| Crystal | Case | Method | Remark | Result |
|---|---|---|---|---|
| otherwise H-covered Si(001)-2×1 with rebonded SB steps | reaction Ge2H6(g) → GeH3* + GeH3* (dissociative adsorption) at two neighbouring rebonded atoms at a step's foot (bare Ge and bare Ge), 4.73 nm² cell | transition-state theory on HSE06-D3(BJ)//r²SCAN+rVV10 | r2SCAN+rVV10 missed its lab check on barriers | log10 of the rate constant of crossing the barrier in s⁻¹ (from the adsorbed state, 800 °C) 9.7; log10 of the rate constant of crossing the barrier in s⁻¹ (from the adsorbed state, 1000 °C) 10.1 |
| antipolar Pbca-Hf0.5Zr0.5O2 with 6.25% of the host cations replaced by scandium and 6.25% by tantalum | stress-free, one quasi-random Hf14Zr14Sc2Ta2O64 cell | r²SCAN+rVV10 | - | volume per cation site 33.01 Å³ |
| reaction Zn(NCO)2(g) + e⁻ → Zn(NCO)(g) + NCO⁻(g) | - | r²SCAN-D4//ωB97X-D3(BJ) | not checked against measurements | thermochemical threshold energy at 0 K 0.90 eV |
| a 6-layer stack of H-MoTe2 in AbA BcB AbA BcB AbA BcB stacking | sites lettered from the bottom, anions in capitals | r²SCAN+rVV10 | not checked against measurements | valence band maximum relative to the vacuum above (at Γ) -5.005 eV; share of the valence band maximum on layer 1 from the bottom 3 %; share of the valence band maximum on layer 2 from the bottom 18 %; share of the valence band maximum on layer 3 from the bottom 29 %; share of the valence band maximum on layer 4 from the bottom 32 %; share of the valence band maximum on layer 5 from the bottom 15 % |
| In-Ga-O in the amorphous phase (In:Ga at. ratio 1:1) | O atom (bonded to 2 In and 1 Ga; 3.11 Å from the defect) at interstitial H (charge -1; as a hydroxyl; nearest metals In at 2.7 Å, In at 2.7 Å, Ga at 2.9 Å, In at 3.0 Å and In at 3.0 Å) | LAK on r²SCAN geometries | such values missed their lab check; a learned potential made the glass; metals trap two of the electrons, and in HSE06 such forms are almost never as stable as charge +1 | quadrupole coupling C_Q of ¹⁷O 4.90 MHz |
| gaseous CH3C(O)CHCO | 10 Pa in 100 Pa of N2 | unimolecular rate theory on CCSD(T)//PBE0-D3(BJ) | the same calculation in ωB97M-V missed its lab check on main-group rates; faster routes may be missing; the fastest channel needs a change of spin, so may be far slower; a ground state's spin is unsure | log10 of an upper bound on the total one-step unimolecular decomposition rate in s⁻¹ (100 °C) -24.4; log10 of an upper bound on the total one-step unimolecular decomposition rate in s⁻¹ (200 °C) -15.3; log10 of an upper bound on the total one-step unimolecular decomposition rate in s⁻¹ (300 °C) -9.5; log10 of an upper bound on the total one-step unimolecular decomposition rate in s⁻¹ (400 °C) -5.4; temperature at which an upper bound on the total one-step unimolecular decomposition rate reaches 0.01 s⁻¹ 520 °C |
| gaseous HfCl2(NiPr2) | name: dichloro(diisopropylamido)hafnium | ωB97M-V//ωB97X-D3(BJ) | not checked against measurements | adiabatic electron affinity 0.82 eV |
| (2×2)-O/Ru(0001) (0.25 ML, hcp hollow) | surface Ru atom (bonded to O and 9 Ru, and to Se of the adsorbate; 1.1 Å below the adsorbate-free surface's top heavy atom; one of 2 alike) beside reacted H2Se (split into HSe (on Ru) and H (on Ru)), coverage 0.99 per nm² | r²SCAN ΔSCF on r²SCAN+rVV10 geometries | its lab check passed, but had no case like this; other products may be lower | core-level Ru 3d5/2 binding energy (from the Fermi level, calibrated to one measured line) 280.02 eV; core-level Ru 3d5/2 binding-energy shift (relative to the substrate's own line) 0.03 eV; initial-state part of the Ru 3d5/2 shift (relative to the substrate's own line) 0.11 eV; final-state (screening) part of the Ru 3d5/2 shift (relative to the substrate's own line) -0.08 eV |
| clean Si(001)-(2×1) with rebonded SB steps | reaction SiH3Cl(g) → SiH2Cl* + H* (dissociative adsorption) at the two atoms of the upper terrace's last dimer (bare Si and bare Si), 4.73 nm² cell | transition-state theory on r²SCAN+rVV10 | this method missed its lab check on barriers; the steps were kept buckled, though a level form with spins is lower in some methods | log10 of the rate of crossing the barrier in s⁻¹ (from the gas at 1 Torr, per free site, 400 °C) 3.1; log10 of the rate of crossing the barrier in s⁻¹ (from the gas at 1 Torr, per free site, 600 °C) 2.8; log10 of the rate of crossing the barrier in s⁻¹ (from the gas at 1 Torr, per free site, 800 °C) 2.7; log10 of the rate of crossing the barrier in s⁻¹ (from the gas at 1 Torr, per free site, 1000 °C) 2.6; log10 of the rate constant of crossing the barrier in s⁻¹ (from the adsorbed state, 400 °C) 10.7; log10 of the rate constant of crossing the barrier in s⁻¹ (from the adsorbed state, 600 °C) 10.8 |
| the reaction Al(C2H5)2Cl* → Al(C2H5)2* + Cl* on Al/Sc-terminated Al3Sc(111) | - | optB88-vdW//rev-vdW-DF2 | the same calculation in rev-vdW-DF2 missed its lab check; no saddle was found on the path | energy of the proposed path's top above the adsorbed reactant 0.13 eV; energy of the proposed path's top relative to the gas-phase reactant -1.64 eV |
| (2×1)-reconstructed Ge(100) surface with each dimer capped by one OH and one H and all OH on the same side of the row | band of the bend of GeH bonded to three Ge (2 modes per cell) at the reacting site before the step O-H* + Hf(NMe2)4 → O-Hf(NMe2)3* + HNMe2, 1.3 nm² cell | r²SCAN+rVV10 | - | harmonic wavenumber of the band's lowest mode 530 cm-1; harmonic wavenumber of the band's highest mode 555 cm-1 |
| GaN held in the flat h-BN-type structure with 16.7% cation substitution by scandium arranged as complete [0001] columns | stress-free, Ga40Sc8N48 cell | HSE06 on r²SCAN+rVV10 geometries | not checked against measurements | highest filled level relative to the wurtzite phase's (aligned at the anions) 0.74 eV; lowest empty level relative to the wurtzite phase's (aligned at the anions) -0.09 eV |
| thermal ALD of rhodium on Rh(111) with [RhCl(CO)2]2 as the precursor and O3 as the co-reactant | doses: 10 Pa for 2 s then 100 Pa for 10 s, with 5 s purges | a mean-field microkinetic model on rev-vdW-DF2 (worse than guessing on published processes) | this model missed its lab check; the model has no sink for the precursor's carbon, so any that stays limits growth; by-products leave only because the model's crowding weakens their binding; unlimited, CVD-like growth from an endless supply of gas | net Rh growth per cycle (400 °C) 280 atoms/nm² |
| bare (10-10)-oriented GaN substrate | etch step CF4(g) → CF3 (on 1 Ga and 1 N) + F (on 1 Ga) (CF4 breaking its C-F bond), 0.99 nm² cell | transition-state theory on RPBE//r²SCAN+rVV10 | not checked against measurements | log10 of the rate of crossing the barrier in s⁻¹ (from the gas at 1 Torr, per free site, 25 °C) -31.5; log10 of the rate of crossing the barrier in s⁻¹ (from the gas at 1 Torr, per free site, 250 °C) -16.9; log10 of the rate of crossing the barrier in s⁻¹ (from the gas at 1 Torr, per free site, 600 °C) -8.9 |
| Ge-doped wurtzite Al0.75Sc0.25N with Ge on 18.8% of cation sites and charge-compensating vacancies on 6.25% of cation sites | stress-free, one quasi-random Al24Sc12Ge9N48 cell, uniform polarization reversal through the layered hexagonal structure | HSE06 on r²SCAN+rVV10 geometries | - | calculated band gap (at the transition state) 3.22 eV |
| amorphous 1:3:6 indium-gallium-zinc oxide | O atom (neighbours Zn at 1.85 Å (which has 3 O), Zn at 1.90 Å (4 O), Zn at 1.94 Å (4 O); 2.81 Å from the defect) at an O vacancy (charge 0; the missing O was bonded to 1 In, 1 Ga and 1 Zn; nearest metals Ga at 1.7 Å, In at 1.8 Å, Zn at 2.5 Å, Zn at 3.3 Å and Zn at 3.5 Å) | HSE06 ΔSCF on r²SCAN geometries | not checked against measurements; a learned potential made the glass | core-level O 1s binding-energy shift (relative to its element's mean in the defect-free film) -0.33 eV |